formula  symmetry  case  method  remark  result
bulk MgCl2 crystal  R-3m  etch reaction MgCl2(s) + 2 Htfac(g) → Mg(tfac)2(g) + 2 HCl(g) (tfac = trifluoroacetylacetonate)  HSE06-D3(BJ)//r2SCAN+rVV10  only r2SCAN+rVV10 has a lab check's verdict  overall reaction energy per atom removed 1.57 eV
gaseous PtMe2  -  name: dimethylplatinum  binary-encounter-Bethe (BEB) theory on G0W0 levels//ωB97X-D3(BJ)  not checked against measurements  electron-impact ionization rate coefficient (Maxwellian electrons, kT = 2 eV) 8.3e-16 m³/s; electron-impact ionization rate coefficient (Maxwellian electrons, kT = 3 eV) 5.3e-15 m³/s; electron-impact ionization rate coefficient (Maxwellian electrons, kT = 5 eV) 2.8e-14 m³/s; electron-impact ionization rate coefficient (Maxwellian electrons, kT = 10 eV) 1.2e-13 m³/s
α-Al2O3  -  carbon at the oxygen position paired with the hydrogen interstitial (C(O)–H(i)), spin state with total moment 0 μB for defect charge +3 and 1 μB for defect charge +2, metastable form of the defect at charge +2  HISS  it has rearranged away from the named sites; one charge is never the lowest (negative U); this method missed its lab check  transition level above valence band (+3/+2) 3.44 eV; transition level below conduction band (+3/+2) 6.01 eV
interstitial F at the Σ3 (112)[1-10] symmetric tilt grain boundary in fluorite CoSi2  -  one solute atom per 1.04 nm²  r2SCAN  not checked against measurements; the fracture surfaces are metastable  free-surface segregation energy from its most stable form, which pushes one Co off its site into an interstice, in bulk CoSi2 (negative if bound) (solute at its most stable site on either fracture surface) -3.75 eV
amorphous In-Ga oxide (In:Ga = 2:1)  -  O atom (neighbours Ga at 1.81 Å (which has 4 O), Ga at 1.90 Å (4 O), In at 2.13 Å (6 O); 3.4 Å from the defect) at an O vacancy (charge 0; the missing O was bonded to 1 In and 2 Ga; nearest metals In at 1.5 Å, Ga at 1.9 Å, In at 3.2 Å, Ga at 3.2 Å and Ga at 3.4 Å), 1 eV broadening, energy scale calibrated to ZnO's measured peak  r2SCAN with half a core hole  not checked against measurements; a learned potential made the glass; includes a lasting rearrangement of the glass  peak cross-section of the O K-edge absorption (1st of 3 peaks) 1.00 Mb; peak cross-section of the O K-edge absorption (2nd of 3 peaks) 1.17 Mb; peak cross-section of the O K-edge absorption (3rd of 3 peaks) 0.48 Mb
Zn2SnO4  P4122  Ga on Sn's site, with the pure elements as reservoirs  r2SCAN with HSE06 band edges  not checked against measurements  formation energy with Fermi level in mid gap 0.87 eV; most stable charge with Fermi level in mid gap -1 e
Cr at the Σ11 (113)[1-10] symmetric tilt grain boundary in fcc Rh  -  substituting on the most open Rh site, one solute atom per 0.84 nm²  r2SCAN  this method missed its lab check  segregation energy from a substitutional site in bulk Rh (negative if bound) 0.11 eV
single P atom on a pristine freestanding 1H-MoS2 monolayer  -  at the top of the permeation barrier  r2SCAN+rVV10  -  distance from the sheet's mid-plane 0.01 Å; Bader charge of P 0.32 e; magnetic moment in the PAW sphere of P 0.00 μB; shortest distance from the guest P to the sheet's Mo 2.20 Å; largest displacement of an atom of the sheet 0.38 Å; deformation energy of the sheet 3.60 eV
monoclinic HfO2  P21/c  In on Hf's site next to N on O's site, charge +3, spin 1/2, on the O site with 3 Hf at a mean 2.08 Å, about C1 symmetry, nucleus: O with 1 N at 1.37 Å and 3 Hf at 2.24 to 2.38 Å, 1.37 Å from the atom with the most spin  DD-PBE0 on HSE06 geometries  -  isotropic ¹⁷O hyperfine coupling a -12.4 MHz; axial ¹⁷O hyperfine coupling b (A∥ = a + 2b) -21.3 MHz; quadrupole coupling eQVzz/h of ¹⁷O -12.2 MHz; net spin on the atom (in its Voronoi cell) 0.110 electrons
amorphous In-Ga oxide (In:Ga = 3:1)  -  O atom (bonded to 3 In; 2.80 Å from the defect) at interstitial H (charge -1; as H on metal; nearest metals In at 1.8 Å, In at 2.1 Å, In at 2.8 Å, In at 2.9 Å and In at 3.5 Å)  r2SCAN  not checked against measurements; a learned potential made the glass; usually not the lowest form at this charge; without the cell's charged background, about 0.2 eV higher per unit of positive charge; with the core hole its sign may differ  initial-state O 1s binding-energy shift (relative to its element's mean in the defect-free film) -0.13 eV; initial-state O 1s binding-energy shift (relative to the same atom without the defect) 0.19 eV
β-Ga2O3  -  beryllium at the gallium position paired with the lithium interstitial (Be(Ga)–Li(i)), most stable geometry for each charge state  HSE06  the supercell may bias an open shell's anisotropy; not checked against measurements  slope of the formation energy with tensile biaxial strain in the (001) plane (charge +1, Fermi level at the valence band top) 27 meV/%; slope of the formation energy with tensile strain under uniaxial stress along [100] (charge +1, Fermi level at the valence band top) -75 meV/%
reaction AlH3(N(CH3)3)* → AlH2(N(CH3)3)* + H* on Al/Rh-terminated RhAl(110) precovered with 11.9 F per nm²  -  slab cell with a surface area of 1.01 nm²  rev-vdW-DF2  the layer has a lower arrangement that the search missed; the saddle has no imaginary mode on a rigid slab; the surface itself rearranges; counts from the reactant's rearranged layer; may include a further rebuilding of the surface; the saddle is mainly another motion than the bond's breaking  Al-H distance in the transition state (breaking bond) 2.14 Å; net Bader charge on the adsorbate in the transition state 1.04 e; zero-point correction to the forward barrier -0.01 eV
gaseous GaCl(OH)  -  name: chloro(hydroxo)gallium  binary-encounter-Bethe (BEB) theory on G0W0 levels//ωB97X-D3(BJ)  not checked against measurements  electron energy at the peak of the ionization cross section 78 eV
O vacancy near the interface of SiO2 on Si0.5Ge0.5(001) at the in-plane lattice constant of Si  -  0.9 Å into the Si0.5Ge0.5 from interface 1, total charge 0, reaction: among the atoms of Si-Si + NH3, a step that breaks N-H and forms Si-H  RPBE  one path at one site in one model; a more direct path may be much lower; not checked against measurements  forward barrier 0.63 eV; reverse barrier 0.73 eV
hydroxylated (-111) surface of monoclinic ZrO2 with 4.5 bridging OH groups per nm²  -  surface O atom (bonded to Zr, and to Ta of the adsorbate; 0.3 Å above the adsorbate-free surface's top heavy atom) beside the adsorbed product of the step O-H* + TaCl5 → O-TaCl4* + HCl, at a coverage of 0.75/nm²  HSE06 ΔSCF on r2SCAN+rVV10 geometries  its lab check passed, but had no case like this; the product may have lower forms  core-level O 1s binding energy (from the vacuum level of the adsorbate-free surface, calibrated to one measured line) 535.20 eV; core-level O 1s binding-energy shift (relative to the substrate's own line) 0.57 eV
interstitial S in the Mo(100) subsurface  -  areal sulfur concentration 1.3 nm⁻², lowest-energy configuration with the atom 2.15–4.3 Å below the surface  BEEF-vdW on rescaled rev-vdW-DF2 geometries  the same calculation in rev-vdW-DF2 missed its lab check on pure metals  absorption energy (S taken from gaseous H2S minus H2, negative if exothermic) 3.50 eV; energy relative to S on the surface 6.72 eV